Calculated properties

GGA-PBEsol gives orthorhombic Li2RhH3 (space group Immm, no. 71) a logarithmic mean energy of the phonons that couple of 58.8 meV, a London penetration depth without defects of 38 nm, a coherence length without defects of 6927 nm and a product of λ and the phonons' mean square energy of 2678 meV².

GGA-PBEsol gives Zr4Nb5WAl2 (space group Amm2) a logarithmic mean energy of the phonons that couple of 13.9 meV, a London penetration depth without defects of 93 nm, a coherence length without defects of 8 nm, a spread of the superconducting gap over the Fermi surface of 53 % and a product of λ and the phonons' mean square energy of 334 meV².